Computed values

rhombohedral TbNaS2 (R-3m), temperature: 300 K by r²SCAN => 100 × F_cubic/F_harmonic at classical thermal displacements 20, percentage of the inverse lifetime of heat-carrying phonons due to four-phonon collisions 10, percentage of lattice thermal conductivity from wave-like tunnelling 2
Th3P4 (I-43d), holes by r²SCAN + spin-orbit coupling (remark: The undoped crystal's own electrons and holes change the coefficient by 10 μV/K or more up to 10¹⁹ per cm³ at 600 K and up to 10²⁰ at 900 K, and the second set's often at heavier doping and lower temperature too. Those values, of which some even have their sign reversed, hang on the gap, and on giving electrons and holes the same relaxation time. r2SCAN usually makes a gap too narrow. HSE06 gives these bands a gap of 0.55 eV) => peak thermoelectric power factor per relaxation time at 300 K 23 ×10¹⁰ W/(m K² s), peak thermoelectric power factor per relaxation time at 600 K 56 ×10¹⁰ W/(m K² s), peak thermoelectric power factor per relaxation time at 900 K 80 ×10¹⁰ W/(m K² s)
rhombohedral Ag3AsO4 (R3c) by r²SCAN (remark: signs depend on the cell's orientation) => piezoelectric coefficient d15 -8.8 pC/N, piezoelectric coefficient d22 -12.5 pC/N, piezoelectric coefficient d31 -3.8 pC/N, piezoelectric coefficient d33 7.7 pC/N
pyrite FeS2 (Pa-3), n-type carriers by r²SCAN + spin-orbit coupling (remark: The undoped crystal's own electrons and holes change the coefficient by 10 μV/K or more up to 10¹⁸ per cm³ at 900 K, and the second set's often at heavier doping and lower temperature too. Those values hang on the gap, and on giving electrons and holes the same relaxation time. r2SCAN usually makes a gap too narrow) => peak thermoelectric power factor per relaxation time at 300 K 2.6 ×10¹⁰ W/(m K² s), peak thermoelectric power factor per relaxation time at 600 K 7.0 ×10¹⁰ W/(m K² s), peak thermoelectric power factor per relaxation time at 900 K 12 ×10¹⁰ W/(m K² s)